First-principles data

Task: estimate the r2SCAN+rVV10 result for a surface Ru atom (bonded to 9 Ru, and to O of the adsorbate; 1.2 Å below the adsorbate-free surface's top heavy atom; one of 2 alike) beside reacted O3 (split into O (on Ru) and O2 (on Ru)) on O-precovered Ru(0001) (0.25 ML, hcp sites, 2×2) (surface concentration Γ = 0.99 nm⁻²) (remark: other products may be lower).
Answer: lower end of the Ru–Ru bond-length range 2.57 Å, largest bond length d(Ru–Ru) 2.73 Å and ruthenium–oxygen bond distance to the adsorbate 1.97 Å